DFT results

Within DFT-r2SCAN, the tungsten/silicon(111) metal-semiconductor junction is found to have a specific interface energy γ_i of 1.35 J/m^2. the yttrium arsenide/CdZnTe₂(110) metal-semiconductor junction was studied in DFT-r2SCAN, where its specific interface energy γ_i equals 0.707 J/m^2. the titanium nitride/zinc sulfide (001) metal-semiconductor junction was studied in DFT-r2SCAN, where its specific interface energy γ_i equals 1.26 J/m^2. the titanium/CdZnTe₂(110) metal-semiconductor junction was studied in DFT-r2SCAN, where its specific interface energy γ_i equals 0.215 J/m^2. the holmium/aluminum arsenide (110) metal-semiconductor junction was studied in DFT-r2SCAN, where its specific interface energy γ_i equals -2.96 J/m^2. the nickel monosilicide/indium arsenide (001) metal-semiconductor junction was studied in DFT-r2SCAN, where its specific interface energy γ_i equals 1.30 J/m^2. the tin/indium phosphide (001) metal-semiconductor junction was studied in DFT-r2SCAN, where its specific interface energy γ_i equals 0.433 J/m^2. Within DFT-r2SCAN, the rhodium/boron phosphide (001) metal-semiconductor junction is found to have a specific interface energy γ_i of 0.213 J/m^2. the hafnium disilicide/beryllium telluride (001) metal-semiconductor junction was studied in DFT-r2SCAN, where its specific interface energy γ_i equals 0.446 J/m^2. Er on GaP(001) was studied in DFT-r2SCAN, where its specific interface energy γ_i equals -3.62 J/m^2. Within DFT-r2SCAN, the hafnium/InGaAs₂(001) metal-semiconductor junction is found to have a specific interface energy γ_i of -0.767 J/m^2. Within DFT-r2SCAN, the iridium oxide/indium phosphide (001) metal-semiconductor junction is found to have a specific interface energy γ_i of -2.10 J/m^2. the Sc₃Si₅/silicon(110) metal-semiconductor junction was studied in DFT-r2SCAN, where its specific interface energy γ_i equals 0.872 J/m^2. Sc5Si3 on SiGe(110) was studied in DFT-r2SCAN, where its specific interface energy γ_i equals 0.542 J/m^2. Within DFT-r2SCAN, Sb on GaAs(110) is found to have a specific interface energy γ_i of 0.599 J/m^2. the lead/cadmium sulfide (0001) metal-semiconductor junction was studied in DFT-r2SCAN, where its specific interface energy γ_i equals 0.216 J/m^2. PtSi on CdTe(110) was studied in DFT-r2SCAN, where its specific interface energy γ_i equals 0.814 J/m^2. the tin/InGaP₂(001) metal-semiconductor junction was studied in DFT-r2SCAN, where its specific interface energy γ_i equals 0.392 J/m^2. the bismuth/SiGe(110) metal-semiconductor junction was studied in DFT-r2SCAN, where its specific interface energy γ_i equals 0.606 J/m^2. Within DFT-r2SCAN, Pt on Si(001) is found to have a specific interface energy γ_i of -4.23 J/m^2. the tin/silicon(110) metal-semiconductor junction was studied in DFT-r2SCAN, where its specific interface energy γ_i equals 0.574 J/m^2. Within DFT-r2SCAN, WGe2 on Ge(111) is found to have a specific interface energy γ_i of 1.18 J/m^2. the palladium silicide/zinc telluride (110) metal-semiconductor junction was studied in DFT-r2SCAN, where its specific interface energy γ_i equals 0.825 J/m^2. Within DFT-r2SCAN, Pd on CdSe(0001) is found to have a specific interface energy γ_i of 0.341 J/m^2.